Calculated properties

RPBE predicts that Pd4Sc3(14-50) (#148) has an adsorption energy of intact CO2 (RPBE) of -1.63 eV.

RPBE gives NaCl-type dysprosium antimonide(100) an adsorption energy of intact CO2 (RPBE) of -0.09 eV.

RPBE predicts that RbZn11(100) (#141) has an adsorption energy of intact CO2 (RPBE) of -0.24 eV.

RPBE gives As6Ca5Ga2(101) (#55) an adsorption energy of intact CO2 (RPBE) of -1.38 eV.

RPBE gives GaGeSm2(10-1) (#11) an adsorption energy of intact CO2 (RPBE) of -1.62 eV.

RPBE predicts that the (10-14) surface of SrHfAs2 (R-3m) has an adsorption energy of intact CO2 (RPBE) of -0.23 eV.

RPBE predicts that the (001) face of TaAs (tantalum arsenide) (#109) has an adsorption energy of intact CO2 (RPBE) of -2.12 eV.

RPBE predicts that Bi2GaLa(30-31) (#191) has an adsorption energy of intact CO2 (RPBE) of -0.77 eV.